Computed values

Crystal	Case	Functional	Remark	Thermodynamic threshold energy at 0 K [eV]
reaction ZrCl2(NH2)(g) + e⁻ → ZrCl2(g) + NH2⁺(g) + 2e⁻	-	B2GP-PLYP-D3(BJ)//ωB97X-D3(BJ)	not checked against measurements	15.64
dissociative electron capture by gaseous CF3CH2CH3 to give CH3CHCF3 + H⁻	parent molecule: 1,1,1-trifluoropropane	ωB97M-V//ωB97X-D3(BJ)	not checked against measurements	3.51